{"compound": "one Pb atom moving from O to O past the Ge-substituted Si⁴⁺ site at the interface between (001) silicon and SiO₂ (model A, Si-O-Si angles of 134° and 125° around site 8) under a strain of +0.7%", "method": "PET-MAD (a learned potential)", "ΔEf referenced to the same atom in the Si crystal [eV]": 1.02, "ΔE of the hop [eV]": -0.759}
{"compound": "amorphous Ti₀.₃₃(Si,Ge)0.67 contact to Si₀.₅Ge₀.₅ with Ge replaced by Al at film site 4 (neighbouring atoms 2 Ti, 3 Ge and 1 Si, sample 4)", "method": "HSE06+SOC", "E_seg relative to the bulk [eV]": -1.33, "change in electron Schottky barrier height [eV]": 0.0115}
{"compound": "Cu jump (q = +1) via O–Si⁴⁺–O in a-SiO₂ (model B, site 61, θ(Si–O–Si) = 130°, 164°)", "method": "PET-MAD (a learned potential)", "ΔE of the hop [eV]": -1.66, "hopping barrier [eV]": 0.0363}
{"compound": "a Σ13(320) grain boundary in Cu with C in hole 1 and O in hole 3 and C for its roomy atom", "method": "r²SCAN", "excess volume [Å]": 1.54, "RA [fΩ m²]": 1.804}
{"compound": "Ru (11-23) grain boundary (structure 2) with S at interstitial site 2", "method": "PET-MAD (a learned potential)", "segregation energy per defect [eV]": -1.37, "grain boundary energy [J m-2]": 1.01, "excess volume [Å]": 0.721}
{"compound": "B hopping along Si³⁺-O-Si⁴⁺ at a Si(110)/SiO2 interface, model A (across 19: Si-O-Si 143°) at -1.2% strain", "method": "PET-MAD (a learned potential)", "ΔE of the hop [eV]": 0.240, "hopping barrier [eV]": 0.721}
{"compound": "O jump along Si(0)–Si(I)–O at the SiO₂/Si(001) interface (structure A, entry 16, with a Si–Si distance of 2.34 Å and a Si–O–Si angle of 139°)", "method": "HSE", "ΔEf referenced to the same atom in the Si crystal [eV]": -0.373, "ΔE of the hop [eV]": 4.46}
{"compound": "O₂/Zr(0001) with 3/8 ML coadsorbed oxygen (distant from the pair)", "method": "the mean of r²SCAN and BEEF-vdW", "dissociation barrier of O₂ [eV]": 0.00, "dissociative ΔE_ads of O₂ [eV]": -11.4}
{"compound": "P hopping along Si¹⁺-O-Si²⁺ at a rough Si(001)/SiO2 interface (across 19: Si-O-Si 146°)", "method": "HSE", "ΔEf referenced to the same atom in the Si crystal [eV]": 2.50, "ΔE of the hop [eV]": 0.536, "hopping barrier [eV]": 0.579}
{"compound": "F₂(H₃C)Si-OSiF₃ molecule", "method": "B3LYP-D4 (PySCF)", "homolytic Si–O bond cleavage energy [eV]": 6.287, "energy change on reaction with one CF radical [eV]": -0.892}
{"compound": "substitutional Al on Si site 5 (1 Ti and 4 Si neighbours) in plane 1 of the a-Ti₀.₅₀Si₀.₅₀/Si contact (wide sample 6)", "method": "a tunnelling model on r²SCAN (our DFT code, on VASP's structure)", "log10(contact resistivity in ohm-cm²)": -9.01}
{"compound": "O adsorbed on monolayer Pt on Ag(111) under +3.4% strain", "method": "PET-MAD (a learned potential)", "ΔE_ads(O, θ = 1/4 ML) [eV]": -3.16, "oxygen adsorption energy for the coverage step from 1/4 to 1/2 ML [eV]": -2.10, "differential Ead of O (θ from 1/2 to 1 ML) [eV]": -0.454, "frequency of the oxygen vibration normal to the surface at 1/4 ML coverage [cm^-1]": 289}
{"compound": "substitutional In on Si site 1 of plane 2, with 4 Si nearest neighbors, in sample 2 of an amorphous Ti₀.₃₃Si₀.₆₇ contact to Si", "method": "r²SCAN (our DFT code, unrelaxed)", "E_seg relative to the bulk [eV]": -0.118, "change in electron Schottky barrier height [eV]": 0.320}
{"compound": "B for Si in plane 2 (site 4, with 1 Ni, 2 Ge and 2 Si as neighbours) at a contact of amorphous Ni0.50(Si,Ge)0.50 on Si0.5Ge0.5, sample 4", "method": "r²SCAN (VASP, relaxed)", "E_seg relative to the bulk [eV]": 0.105, "change in electron Schottky barrier height [eV]": 0.214, "volume change on adding the dopant [Å^3]": -12.0}
{"compound": "O hopping along Si⁰-Si³⁺-BH(for O) at a Si(111)/SiO2 interface, model E (entry 50: Si-Si 2.34 Å, Si-O-Si 136°) at -1.5% strain with charge +1", "method": "HSE", "ΔE of the hop [eV]": -0.704, "hopping barrier [eV]": 2.07}
{"compound": "Σ3 twist (110) cobalt grain boundary with its tight-site Co atom missing", "method": "LDA (SIESTA, on a learned potential's structure, single-ζ)", "RA [fΩ m²]": 0.4642}